formula  case  theory  WBI(Ni–O_ligand)  minimum Ni–water Wiberg bond order  highest Wiberg bond index (WBI) between Ni and a coordinated water molecule
[Ni(H₃SiO₄)(H₂O)₅]⁺ cation in water  octahedral, triplet, ligand bound by 1 O, protonated at O ×3; ligand, in any protonation state: silicate  ωB97M-V/SMD//B3LYP-D4 with no outer waters  0.23  0.15  0.16